First-principles data

1. CaCuCo2F8 [Cmmm]: r2SCAN+U hole mass (along b) 2.7 m_e
2. C12H11ClN4O2 [P-1]: r2SCAN+rVV10 hole mass (at 9° from [11−1]) 1.2 m_e, hole mass (at 16° from the normal to the ac plane) 9.3 m_e, hole mass (at 26° from the normal to the bc plane) 42 m_e
3. K2AuH3 [C2/c]: DFT-r2SCAN hole mass (along b) 1.5 m_e, hole mass (at 15° from [10−1]) 2.2 m_e, hole mass (at 9° from [101]) 5.5 m_e
4. Li8As2Se [Immm]: DFT-r2SCAN hole mass (along a) 0.26 m_e, hole mass (along b) 0.94 m_e, hole mass (along c) 13 m_e
5. Li2AcAlO4 [I-42m]: DFT-r2SCAN hole mass (in the ab plane) 1.0 m_e, hole mass (along c) 1.7 m_e
6. LiMgAsO4 [Cmcm]: DFT-r2SCAN hole mass (along a) 0.94 m_e, hole mass (along c) 4.4 m_e
7. S [P212121]: r2SCAN+rVV10 hole mass (along b) 1.0 m_e, hole mass (along a) 3.8 m_e, hole mass (along c) 4.0 m_e
8. Rb2CdUSe4 [P2/m]: r2SCAN+rVV10 hole mass (along b) 0.60 m_e
9. CaMg5S6 [C2/m]: DFT-r2SCAN hole mass (at 15° from [101]) 0.93 m_e, hole mass (at 15° from [10−1]) 1.2 m_e, hole mass (along b) 1.3 m_e
10. Tl2V5O13 [I4mm]: r2SCAN+U hole mass (in the ab plane) 29 m_e
11. KTl2GaCl6 [P-3m1]: r2SCAN+rVV10 hole mass (in the ab plane) 1.4 m_e
12. Cs3PmAc2Te6 [C2/m]: r2SCAN+rVV10 hole mass (along a) 0.60 m_e, hole mass (along b) 0.61 m_e, hole mass (normal to the ab plane) 2.7 m_e
13. NaSb [P2_1/c]: r2SCAN+rVV10 hole mass (at 13° from c) 0.56 m_e, hole mass (along b) 0.65 m_e, hole mass (at 13° from the normal to the bc plane) 2.6 m_e
14. Na4Y3VO8 [C2/m]: r2SCAN+U hole mass (along b) 43 m_e
15. Ag3TaF8 [C222]: r2SCAN+rVV10 hole mass (along a) 3.1 m_e, hole mass (along c) 11 m_e
16. Li2AgAsSe4 [I-4]: r2SCAN+rVV10 hole mass (in the ab plane) 1.3 m_e, hole mass (along c) 1.4 m_e
17. TlCuTcBr6 [P312]: r2SCAN+rVV10 hole mass (in the ab plane) 3.0 m_e, hole mass (along c) 2.1 m_e
18. Sr3In2P4 [C2/c]: r2SCAN+rVV10 hole mass (at 17° from the normal to the ab plane) 0.23 m_e, hole mass (at 17° from a) 0.67 m_e, hole mass (along b) 0.78 m_e
19. C4H9N9O5 [P-1]: r2SCAN+rVV10 hole mass (at 2° from a) 9.1 m_e
20. BaMn2V2O8 [R-3]: r2SCAN+U hole mass (in the ab plane) 2.6 m_e
21. Rb3Co2PaO6 [C2/m]: r2SCAN+U hole mass (at 6° from a) 2.7 m_e, hole mass (along b) 3.1 m_e, hole mass (at 6° from the normal to the ab plane) 7.5 m_e
22. CsNbB2O6 [Pmn2_1]: DFT-r2SCAN hole mass (along c) 1.9 m_e, hole mass (along b) 2.6 m_e, hole mass (along a) 3.1 m_e
23. TlS2AtO8 [C2/m]: DFT-r2SCAN hole mass (along b) 2.6 m_e, hole mass (at 7° from c) 14 m_e
24. BiGaTeO6 [P-31c]: DFT-r2SCAN hole mass (in the ab plane) 0.81 m_e, hole mass (along c) 0.50 m_e
25. K2Tl3InCl6 [C2/m]: r2SCAN+rVV10 hole mass (along b) 0.44 m_e, hole mass (along c) 0.45 m_e, hole mass (normal to the bc plane) 38 m_e
26. ScCrO2Cl2 [Pmm2]: r2SCAN+U+rVV10 hole mass (along b) 0.50 m_e, hole mass (along a) 4.5 m_e
27. barium hexafluorozirconate [R-3m]: DFT-r2SCAN hole mass (in the ab plane) 2.4 m_e, hole mass (along c) 13 m_e
28. Ag2HgGeSe3S [Cm]: r2SCAN+rVV10 hole mass (along b) 0.26 m_e, hole mass (at 3° from the normal to the ab plane) 0.77 m_e, hole mass (at 3° from a) 2.6 m_e
29. C6H18Cl2O6P2Pd [Cc]: r2SCAN+rVV10 hole mass (at 12° from [101]) 38 m_e
30. ZnRhPuO6 [P-31c]: DFT-r2SCAN hole mass (in the ab plane) 2.1 m_e, hole mass (along c) 16 m_e
31. Tl2CmP2S7 [C2/m]: r2SCAN+rVV10 hole mass (along b) 0.49 m_e, hole mass (at 5° from the normal to the bc plane) 4.5 m_e, hole mass (at 5° from c) 7.1 m_e
32. KCN [R3m]: DFT-r2SCAN hole mass (in the ab plane) 8.3 m_e, hole mass (along c) 1.5 m_e